Simulation summary

| Crystal | Case | Functional | Ground-state partial charge on oxygen from Bader analysis [e] | Bader charge difference Δq of O (defective minus pristine crystal) [e] |
|---|---|---|---|---|
| monoclinic HfO$_2$ | Nb replacing Hf next to N at an interstitial site, charge +2, atom: O with 1 N at 1.44 Å, 2 Hf at 2.16 to 2.41 Å and 1 Nb at 2.19 Å, 1.4 Å from the defect | r²SCAN | -0.89 | 0.40 |